DFT results

TaNbN2 in C2/m was studied in r2SCAN, where its shortest distance from Nb to its first shell of neighbours equals 2.190 Å and its longest distance from Nb to its first shell of neighbours equals 2.373 Å.
TaNb3Se8 in P2/m was studied in r2SCAN, where its shortest distance from Nb to its first shell of neighbours equals 2.558 Å and its longest distance from Nb to its first shell of neighbours equals 2.671 Å.
Within PBEsol, Nb4AsP3 in C2 is found to have a shortest distance from Nb to its first shell of neighbours of 2.508 Å and a longest distance from Nb to its first shell of neighbours of 2.573 Å.
Ta3NbO10 in Pm was studied in LDA, where its shortest distance from Nb to its first shell of neighbours equals 1.808 Å and its longest distance from Nb to its first shell of neighbours equals 2.190 Å.
Within PBE, Nb2V2CN3 in Cm is found to have a shortest distance from Nb to its first shell of neighbours of 2.064 Å and a longest distance from Nb to its first shell of neighbours of 2.270 Å.
ZrTa2Nb3N6 in Cm was studied in PBEsol, where its shortest distance from Nb to its first shell of neighbours equals 2.169 Å and its longest distance from Nb to its first shell of neighbours equals 2.227 Å.
Nb3WNi4Si4 in Pm was studied in PBEsol, where its shortest distance from Nb to its first shell of neighbours equals 2.613 Å and its longest distance from Nb to its first shell of neighbours equals 3.364 Å.
KLiNb2O6 in C2 was studied in r2SCAN, where its shortest distance from Nb to its first shell of neighbours equals 1.935 Å and its longest distance from Nb to its first shell of neighbours equals 2.070 Å.
Within PBE, NbO2 in C2/m is found to have a shortest distance from Nb to its first shell of neighbours of 1.787 Å and a longest distance from Nb to its first shell of neighbours of 2.574 Å.
TaNbO5 in P2/m was studied in PBE, where its shortest distance from Nb to its first shell of neighbours equals 1.809 Å and its longest distance from Nb to its first shell of neighbours equals 2.082 Å.
Within PBE, B-Nb2O5 in C2/c is found to have a shortest distance from Nb to its first shell of neighbours of 1.806 Å and a longest distance from Nb to its first shell of neighbours of 2.245 Å.
Within r2SCAN, Ta3Zr2NbN3 in Cm is found to have a shortest distance from Nb to its first shell of neighbours of 2.201 Å and a longest distance from Nb to its first shell of neighbours of 2.211 Å.
Within r2SCAN, ScPb2NbO6 in Pmm2 (+0.8% uniaxial strain along [010]) (remark: doubtful) is found to have a shortest distance from Nb to its first shell of neighbours of 1.816 Å.
Within PBEsol, Y2TaNbO8 in C2 (remark: doubtful) is found to have a shortest distance from Nb to its first shell of neighbours of 1.851 Å.
Within PBE, HfNbV2O8 in C2/m is found to have a shortest distance from Nb to its first shell of neighbours of 1.987 Å and a longest distance from Nb to its first shell of neighbours of 2.028 Å.